Simulation summary

GFN1-xTB (tight binding) gives the zirconium copper gold selenide Zr$_4$CuAuSe$_8$ in F$\bar{4}$3m, no. 216 a bulk elastic modulus of 72 GPa.
DFT-PBE gives a neutral S-on-Ag antisite defect (S$_\text{Ag}$) in sodium silver sulfide Na$_3$AgS$_2$ in Ibam, no. 72 (24-atom supercell) a total spin moment m$_s$ of the cell of 1 μB and a largest on-site spin moment of 0.230 μB.
PBE+D3(BJ) predicts that β-GaS in P63/mmc has a length of lattice vector a of 3.591 angstrom, a unit cell dimension c of 15.45 angstrom, a ρ$_{calc}$ of 3.920 g/cm^3, a mean nearest-neighbour distance of 2.341 angstrom and a mean interlayer spacing ⟨d⟩ of 7.723 angstrom. In experiments on GaS (P63/mmc), a = 3.586 Å (GaS type) and the density is 3.86 g/cm³ (298 K).
SevenNet-l3i5 (machine-learned potential) predicts that a neutral Pd-on-Hg antisite defect (Pd$_\text{Hg}$) in potarite (PdHg) in P4/mmm, no. 123 (32-site supercell, μ_Pd at the Pd-rich limit) has a formation enthalpy of -0.43 eV.
DFT-PBE gives the molybdenum germanide MoGe in P6/mmm, no. 191 an electronic density of states near the Fermi level (within about 0.2 eV) of 0.606 states/eV per atom.
SCAN predicts that a neutral vacant Ge site (Va$_\text{Ge}$) (site 2 of 2) in Si$_3$CGe$_2$ in P3m1, no. 156 (24-atom supercell) has an electronic density of states near the Fermi level (within about 0.4 eV) of 0.217 states/eV per atom.
DFT-r2SCAN predicts that a neutral Ge vacancy in Ge2SiN4 in I-42d (28-atom cell, from the pure elements) has a formation enthalpy of 8.07 eV.
DFT-r2SCAN gives the (10$\bar{1}$0) surface of palladium nickel silicide PdNiSi in P$\bar{6}$2m, no. 189 (film 5.3 angstroms in thickness) (remark: doubtful: it includes the strain energy of another functional's geometry) a surface energy γ of 1.88 J/m2.